{"compound": "β-Si3N4(0001) with 6.0 NH2 and 6.0 NH per nm²", "system": "C atom (in C7H9Ru; bonded to H, 2 C and Ru; one of 4 alike) of the adsorbed product of the step N-H* + Ru(EtCp)2 → N-Ru(EtCp)* + EtCpH, coverage 0.67 per nm²", "method": "r2SCAN ΔSCF on r2SCAN+rVV10 geometries", "remark": "not checked against measurements; the product may have lower forms", "core-level C 1s binding-energy shift (relative to C bonded to H, 2 C and Ru in gaseous Ru(EtCp)2, the lower in binding energy of 2 such) [eV]": -1.15, "initial-state part of the C 1s shift (relative to C bonded to H, 2 C and Ru in gaseous Ru(EtCp)2, the lower in binding energy of 2 such) [eV]": -0.29, "final-state (screening) part of the C 1s shift (relative to C bonded to H, 2 C and Ru in gaseous Ru(EtCp)2, the lower in binding energy of 2 such) [eV]": -0.86}
{"compound": "crystalline Si3Ge (P-4m2) with 3.8×10²⁰ cm⁻³ of In impurities at 3.12% Ge-site occupancy", "system": "neutral dopants arranged periodically in an ordered alloy, fixed undoped r2SCAN cell, without spin-orbit interaction", "method": "LAK on r2SCAN geometries", "remark": "not checked against measurements", "number of free holes per dopant atom": 1}